Calculated properties

According to PBEsol+D3(BJ), a neutral Zn monovacancy (V$_\text{Zn}$) (site 2 of 2) in MgZn$_2$S$_3$ (P3m1, No. 156) (24-atom host supercell, chemical potentials taken from the elemental phases) (remark: doubtful: it includes the strain energy of another functional's geometry) has a formation energy of 4.46 eV.

According to optB88-vdW, a neutral native C interstitial (C$_\text{i}$) in ZrNb$_3$C$_4$ (R$\bar{3}$m, No. 166) (32-atom host supercell, chemical potentials taken from the elemental phases) (remark: doubtful: it includes the strain energy of another functional's geometry) has a formation energy of 4.46 eV.

At the PBE+D4 level, a neutral Bi monovacancy (V$_\text{Bi}$) (next to 2 Se and 4 Te) in Bi$_2$Sb$_2$Te$_5$Se (P1, No. 1) (30-atom host supercell, chemical potentials taken from the elemental phases) (remark: doubtful: it includes the strain energy of another functional's geometry) shows a formation energy of 2.40 eV.

According to r2SCAN+SOC, a neutral N monovacancy (V$_\text{N}$) (next to 3 Hf and 3 Nb) in Hf$_3$ZrNb$_4$N$_8$ (P$\bar{6}$m2, No. 187) (32-atom host supercell, chemical potentials taken from the elemental phases) (remark: doubtful: it includes the strain energy of another functional's geometry) has a formation energy of 3.19 eV.

At the DFT (PBE) level, a neutral Ge vacancy (site 5 of 11) in PbGe11 (P3m1) (48-atom cell, Ge-rich) (remark: doubtful: it includes the strain energy of another functional's geometry) shows a formation energy of 1.73 eV.

At the PBE+D3(BJ) level, a neutral Se monovacancy (V$_\text{Se}$) (site 3 of 3) in In$_3$GaTeSe$_3$ (P3m1, No. 156) (32-atom host supercell, chemical potentials taken from the elemental phases) shows a formation energy of 2.35 eV.

At the r2SCAN+D3(BJ) level, a neutral B monovacancy (V$_\text{B}$) in Al$_3$BN$_4$ (Cmc2$_1$, No. 36) (32-atom host supercell, chemical potentials taken from the elemental phases) (remark: doubtful: it includes the strain energy of another functional's geometry) shows a formation energy of 7.60 eV.

At the DFT (LDA) level, a neutral N monovacancy (V$_\text{N}$) (site 2 of 6) in InGaN$_2$ (P3m1, No. 156) (36-atom host supercell, chemical potentials taken from the elemental phases) (remark: doubtful: it includes the strain energy of another functional's geometry) shows a formation energy of 2.44 eV.